{"compound": "amorphous HfO2 with 6.7 OH/nm²", "system": "reaction O-H* + MoO2Cl2 → O-MoO2Cl* + HCl at a full inhibitor layer of trimethoxy(propyl)silane (bound by Si(nPr)(OMe)3 + H* → SiC5H13O2* + CH4O; 2.5 per nm²), less one molecule per cell,, 1.19 nm² cell, gas at 10 Pa", "method": "transition-state theory on ωB97M-V//r2SCAN+rVV10", "remark": "not checked against measurements; an unconfirmed saddle; one patch of a glass that a learned potential made; the separated products may be too high; with estimated vibrations", "log10(r_net / s⁻¹) per site at 250 °C, competing reactions neglected": 3.5, "log10(r_net / s⁻¹) per site at 400 °C, competing reactions neglected": 3.8, "log10(r_net / s⁻¹) per site at 550 °C, competing reactions neglected": 3.3}
{"compound": "ZnO", "system": "defect pair of a Li-for-Zn substitution and a Zn vacancy defect (Li_Zn–Vac_Zn), charge -2, spin 1/2, about C1 symmetry, nucleus: O with 3 Zn at 1.93 to 1.94 Å and 1 Li at 1.96 Å, 2.95 Å from the atom with the most spin", "method": "DFT-HSE06", "¹⁷O A-tensor eigenvalue of smallest magnitude [MHz]": -1.71, "principal component of A(¹⁷O) with the second-largest magnitude [MHz]": -1.86, "largest-magnitude principal value of the ¹⁷O hyperfine tensor [MHz]": -15.7, "core-polarization contribution to the ¹⁷O isotropic hyperfine coupling constant [MHz]": 3.70}